Simulation summary

According to r2SCAN, trigonal In₇Sn₂ in P-31m, No. 162 (ε_biax = +1.6% in the (11-20) plane, all other strains zero) has a calculated band gap of 0.0 eV.
At the PET-MAD-S 1.6+D3(BJ) (machine-learned potential) level, RbAg2RhF6 in R-3 shows a V/N of 16 Å^3/atom.